Calculated properties

SrZn2O3 (strontium zinc oxide) in Immm, No. 71 by ensemble Monte Carlo (on r2SCAN's valleys corrected by HSE06) -> electron mobility along the field by Monte Carlo 140 cm²/(V s), mean energy of electrons at 300 kV/cm 0.156 eV, mean velocity of electrons over their first 50 nm at 300 kV/cm 1.70 10⁷ cm/s, drift velocity of electrons at 300 kV/cm 1.79 10⁷ cm/s
Li2UCl6 (lithium uranium chloride) in P-31m, No. 162, (10-11) surface plane by DFT-r2SCAN -> surface energy 0.15 J/m2
Cl2S3Tl8 in C2/m, No. 12 by DFT-HSE06 -> calculated least direct gap 1.18 eV
AsN2Ti3 in P63/mmc, No. 194 by r2SCAN, for the best-conducting or the mean polarisation (remark: above a zero of ε1 at 0.87 eV that is too damped to count) -> energy of the lowest plasmon for the best-conducting or the mean polarisation 16.61 eV
Ni2V4O9 (nickel vanadium oxide) in Cc, No. 9 by DFT-HSE06 -> formation energy -2.34 eV/atom
KNaTe (potassium sodium telluride) in Pnma, No. 62 by DFT-r2SCAN -> shear modulus 11 GPa, Young's modulus 29 GPa
MgRhP (magnesium rhodium phosphide) in P213, No. 198, (110) surface plane by DFT-r2SCAN (remark: perhaps lowered by a distortion) -> surface energy 0.84 J/m2
dehydrated dioptase (copper metasilicate) by r2SCAN+U -> largest atomic moment 0.71 μB, magnetisation 0.00 T, lead of parallel spins over the best other order -14 meV per magnetic atom
O7Si2Ti2 in C2/m, No. 12 by DFT-r2SCAN (remark: without LO-TO splitting) -> highest zone-center phonon frequency 1184 cm-1
La2ZrO5 (lanthanum zirconium oxide) in Pnma, No. 62, temperature: 300 by DFT-HSE06 -> lattice thermal conductivity in its best direction at 300 K by the Boltzmann equation in HSE06 7.10 W/(m K), mean lattice thermal conductivity with one isotope of each element at 300 K by the Boltzmann equation in HSE06 4.75 W/(m K), share of the heat-carrying phonons' scattering that is by four-phonon collisions at 300 K by the Boltzmann equation in HSE06 3.7 %, free path beyond which half of the heat is carried at 300 K by the Boltzmann equation in HSE06 59.8 nm, lattice thermal conductivity along a at 300 K by the Boltzmann equation in HSE06 3.46 W/(m K), lattice thermal conductivity along b at 300 K by the Boltzmann equation in HSE06 7.10 W/(m K)
As2Ba2Ge in P21/c, No. 14 by DFT-r2SCAN -> static dielectric constant 17.2
Pd3CdH in Pm-3m by DFT-r2SCAN -> density 10.92 g/cm³, energy above competing phases -44 meV/atom, cohesive energy 3.45 eV/atom, states at Fermi level 0.55 per eV per atom
MnRhSb6 (manganese rhodium antimonide) in C2/m, No. 12 by DFT-r2SCAN -> largest atomic moment 3.42 μB, magnetisation 0.00 T, size of the spin polarisation at Fermi level 0.00 %, lead of parallel spins over the best other order -103 meV per magnetic atom
S2Sc3Se2 in C2/m, No. 12 by DFT-r2SCAN -> resistivity at 300 K of a square wire 8 nm wide in r2SCAN, with any correction for spin-orbit coupling 45.1 μΩ cm, Drude lifetime of the electrons at 300 K in r2SCAN, with any correction for spin-orbit coupling 15.2 fs, phonon-limited resistivity at 77 K by Ziman's formula in r2SCAN, with any correction for spin-orbit coupling 3.78 μΩ cm, plasma energy in r2SCAN, with any correction for spin-orbit coupling 3.13 eV, rise of the phonon-limited resistivity with temperature at 300 K in r2SCAN, with any correction for spin-orbit coupling 0.383 % per K, ratio of the highest to the lowest resistivity by direction in r2SCAN, with any correction for spin-orbit coupling 1.80
TiNbAl2Ge2 (titanium niobium aluminum germanide) in Amm2, No. 38 by DFT-r2SCAN -> net magnetic moment 0.00 μB/atom
Li2PbHfF8 in I-4, gap: HSE06, wavelength: 589, thickness: 500 by r2SCAN with spin-orbit coupling, by independent particles and with the shift to HSE06's gap, where absorption reaches 1 per μm (remark: by direct transitions alone, 0.05 eV above the indirect gap) -> photon energy at which absorption reaches 1 per μm with spin-orbit coupling 6.63 eV
Zr8ON2 in C2/m by DFT-r2SCAN -> volume 17.6 Å³/atom
Pr3TiSb5 (praseodymium titanium antimonide) in P63/mcm, No. 193 by DFT-r2SCAN -> density 7.26 g/cm³, energy above competing phases 42 meV/atom, states at Fermi level 0.35 per eV per atom
SrIn3 intermetallic in P63/mmc, No. 194 by DFT-r2SCAN -> density 6.20 g/cm³, energy above competing phases 57 meV/atom, cohesive energy 2.68 eV/atom, states at Fermi level 0.57 per eV per atom
NiNbO3 (nickel niobium oxide) in P-1, No. 2, temperature: 300, mass of: Nb, mass: 180.9 by Boltzmann equation in r2SCAN+U, with Nb's mass set to 180.9 (remark: without scattering by spins) -> lattice thermal conductivity along b at 300 K by the Boltzmann equation in r2SCAN+U, with one element's mass changed 8.50 W/(m K), lattice thermal conductivity along c at 300 K by the Boltzmann equation in r2SCAN+U, with one element's mass changed 8.83 W/(m K)
Sc3S4 in Cmmm by DFT-r2SCAN -> formation energy -2.21 eV/atom
Y3Zn4Si4 (yttrium zinc silicide) in Immm, No. 71 by anisotropic Eliashberg theory in r2SCAN -> superconducting temperature by anisotropic Eliashberg theory in r2SCAN, with any correction for spin-orbit coupling 0.0 K
Mg2ZnS3 (magnesium zinc sulfide) in Cc, No. 9 by DFT-r2SCAN -> lattice thermal conductivity in its best direction at 300 K by the Boltzmann equation in r2SCAN 13.96 W/(m K)
Y6RuO12 (yttrium ruthenium oxide) in R-3, No. 148 by DFT-r2SCAN -> shear modulus 64 GPa, Young's modulus 168 GPa
NaSr3 intermetallic in Pm-3m, No. 221 by r2SCAN, with independent particles -> film's extinction coefficient k at 365 nm 1.42, film's refractive index n at 365 nm 0.55
ordered CaHg0.5Zn0.5S2 in I-4, No. 82 by DFT-r2SCAN -> volume 26.4 Å³/atom
Ca5Cr2N7 (calcium chromium nitride) in P-1, No. 2 by DFT-r2SCAN -> bulk modulus 92 GPa
AsNa2NbO6 in C2/c, No. 15 by r2SCANh -> net magnetic moment 0.00 μB/atom
CdZn2Te3 in Imm2 by r2SCAN+rVV10 -> bulk modulus 49 GPa
Ba2YTaO6 in I4/m by r2SCAN0, of the electrons alone, at long wavelengths -> birefringence 0.007, refractive index 1.969
Ag2BInS4 in I-4, No. 82 by DFT-HSE06 -> calculated band gap 2.15 eV
K2Sn3O7 (potassium tin oxide) in Pnma, No. 62 by DFT-r2SCAN -> free path beyond which half of the heat is carried at 300 K by the Boltzmann equation in r2SCAN 21.2 nm, mean lattice thermal conductivity with one isotope of each element at 300 K by the Boltzmann equation in r2SCAN 6.23 W/(m K), share of the heat-carrying phonons' scattering that is by four-phonon collisions at 300 K by the Boltzmann equation in r2SCAN 7.2 %